Simulation summary

Crystal & Space group & System & Method & Remark & Result \\
\hline
ZrSe2I2 & - & As substituting for Se (site 1 of 2) in a sheet, 1 in 12 & r²SCAN & - & electron affinity χ 5.00 eV \\
Co$_{7}$Cu & Fm-3m & neutral missing cobalt atom (next to 12 Co), simulation box of 32 atoms & r²SCAN & doubtful & total spin moment per cell 50.7 Bohr magnetons \\
GeN$_{4}$SiZn$_{2}$ & Pm & neutral silicon-on-germanium antisite defect, supercell size: 32 atoms, reference: pure elements & OFR2 & doubtful: it includes the strain energy of another functional's geometry & energy of formation -2.07 eV \\
Na$_{2}$ZrCl$_{6}$ (sodium hexachlorozirconate) & R-3 & two-dimensional crystal, N = 4 layers & HSE06+D3(BJ) & - & calculated bandgap energy 4.99 eV \\
U2Fe2Sn & P4/mbm & (100) surface, 10.8 Å film & HSE & - & N(E) within ~0.2 eV of E$_{F}$ 0.713 states/eV per atom \\
H$_{6}$K$_{2}$Pd & Fm-3m & - & GGA-PBEsol & - & G$_{H}$ 9.21 GPa; E$_{Hill}$ 23.41 GPa; single-crystal elastic constant C11 28.90 GPa; single-crystal elastic constant C12 11.10 GPa; single-crystal elastic constant C44 9.43 GPa; isotropic Poisson ratio (VRH) 0.271 \\
BeO (beryllium oxide) & P6$_{3}$/m & (0001)-oriented surface, 4.1 Å thick layer & r²SCAN & - & ionization energy 7.47 eV \\
Al$_{3}$Pt$_{4}$SnY$_{2}$ & C222 & - & r²SCAN & - & N(E) within ~0.4 eV of E$_{F}$ 0.435 states/eV per atom \\
MgIrRhAl & F-43m & neutral Al-on-Rh antisite, 32-atom cell & mBEEF & - & N(E) within ~0.4 eV of E$_{F}$ 0.223 states/eV per atom \\
Ga$_{5}$In$_{3}$S$_{4}$Se$_{4}$ & Pm & two-dimensional crystal, N = 2 layers & HISS & - & calculated bandgap energy 2.58 eV \\
B$_{4}$CrW$_{3}$ & P1 & selenium replacing boron (site 4 of 4), site fraction 1/16 & LDA & - & N(E) within ~0.4 eV of E$_{F}$ 0.457 states/eV per atom \\
BFe$_{2}$Rh$_{6}$ & Fm-3m & (111)-oriented surface, 17.9 Å thick layer & GGA-PBEsol & - & surface energy per unit area 2.32 J/m^2 \\